Computed values

A neutral silver vacancy (VAg) in intermetallic ScPtAg (P4/nmm) (simulation box of 24 atoms) was studied in HSE06, where its DOS near EF (about ±0.4 eV) equals 0.449 states/eV per atom.

Within PBEsol, cobalt aluminum germanide (CoAl6Ge2) (P-62m) is found to have a formation enthalpy of -0.19 eV per atom.